alpha-quartz SiO2 (space group P3221), Zr on Si's site next to interstitial H, charge 0, spin 1/2, about C1 symmetry, nucleus: O with 2 Si at 1.61 to 1.62 Å, 3.36 Å from the atom with the most spin by HSE06 (remark: this charge is never the stable one) -> net p spin on the atom (in its PAW sphere) 0.005 electrons
monoclinic HfO2 (space group P21/c, #14), native O interstitial (O(i)), charge +1, spin 1/2, about C1 symmetry, nucleus: O with 3 Hf at 2.05 to 2.13 Å and 1 O at 2.30 Å, 2.3 Å from the atom with the most spin by HSE06 -> net p spin on the atom (in its PAW sphere) 0.087 electrons